SnSe2 in I-42d | r²SCAN and r²SCAN+rVV10 (remark: signs depend on the cell's orientation) | ions' part of the Pockels coefficient (r41) -5.72 pm/V | ions' part of the Pockels coefficient (r63) -1.92 pm/V
AgHg2InS4 in I-42m, holes | r²SCAN+SOC (remark: The undoped crystal's own electrons and holes change the coefficient by 10 μV/K or more up to 10¹⁹ per cm³ at 600 K and up to 10²⁰ at 900 K, and the second set's often at heavier doping and lower temperature too. Those values, of which some even have their sign reversed, hang on the gap, and on giving electrons and holes the same relaxation time. r2SCAN usually makes a gap too narrow. HSE06 gives these bands a gap of 0.90 eV) | Seebeck coefficient at 300 K (doping 1e+18 per cm³) 486 μV/K | Seebeck coefficient at 300 K (doping 1e+19 per cm³) 307 μV/K | Seebeck coefficient at 300 K (doping 1e+20 per cm³) 161 μV/K | Seebeck coefficient at 300 K (doping 1e+21 per cm³) 66 μV/K
HfNbO4 in I41md, #109 | r²SCAN | volume 12 Å³ per atom
Ag2BiCuF8 in P-1, #2 | r²SCAN (remark: has imaginary modes) | most imaginary phonon frequency -45 cm-1
Zr7O8N4 in P1, #1 | r²SCAN | nearest neighbours (Zr–O) 2.07 Å | nearest neighbours (Zr–N) 2.08 Å
TiBe12 in I4/mmm | r²SCAN (remark: without LO-TO splitting) | top optical phonon 860 cm⁻¹
AgAuTe in C2/m, #12 | r²SCAN+SOC (remark: The undoped crystal's own electrons and holes change the coefficient by 10 μV/K or more up to 10²¹ per cm³ at 300 K, up to 10²¹ at 600 K and up to 10²¹ at 900 K, and the second set's often at heavier doping and lower temperature too. Those values hang on the overlap, and on giving electrons and holes the same relaxation time. r2SCAN can close a real gap. HSE06 gives these bands no gap) | undoped conductivity over relaxation time (best conducting, 300 K) 100 ×10¹⁸ per Ω m s | undoped conductivity over relaxation time (best conducting, 600 K) 100 ×10¹⁸ per Ω m s | undoped conductivity over relaxation time (best conducting, 900 K) 110 ×10¹⁸ per Ω m s | undoped conductivity over relaxation time (second, 300 K) 77 ×10¹⁸ per Ω m s | undoped conductivity over relaxation time (second, 600 K) 78 ×10¹⁸ per Ω m s | undoped conductivity over relaxation time (second, 900 K) 79 ×10¹⁸ per Ω m s
Sr3CaTi4O12 in C2, #5, electron carriers | HSE06+SOC | Seebeck coefficient at 600 K (doping 1e+18 per cm³) -710 μV/K | Seebeck coefficient at 600 K (doping 1e+19 per cm³) -512 μV/K | Seebeck coefficient at 600 K (doping 1e+20 per cm³) -318 μV/K | Seebeck coefficient at 600 K (doping 1e+21 per cm³) -142 μV/K
SnGe3S4 in Pm, holes | r²SCAN+SOC (remark: The undoped crystal's own electrons and holes change the coefficient by 10 μV/K or more up to 10¹⁸ per cm³ at 900 K, and the second set's often at heavier doping and lower temperature too. Those values hang on the gap, and on giving electrons and holes the same relaxation time. r2SCAN usually makes a gap too narrow. HSE06 gives these bands a gap of 1.45 eV) | highest power factor over relaxation time (300 K) 14 ×10¹⁰ W/(m K² s) | highest power factor over relaxation time (600 K) 31 ×10¹⁰ W/(m K² s) | highest power factor over relaxation time (900 K) 45 ×10¹⁰ W/(m K² s)
BiPdSbO6 in P312, #149, temp. 600 K | r²SCAN | lattice thermal conductivity (a) 3.8 W/(m K) | lattice thermal conductivity (b) 3.8 W/(m K) | lattice thermal conductivity (c) 2.9 W/(m K)
IrTe6Br3 in R-3c | r²SCAN+rVV10 and r²SCAN | strongest infrared line 76 cm-1 | strongest infrared line's intensity 679 km/mol | total infrared intensity 1835 km/mol | highest polar longitudinal frequency 185 cm-1
La2HfO5 in Pnma, #62 | r²SCAN | static permittivity 15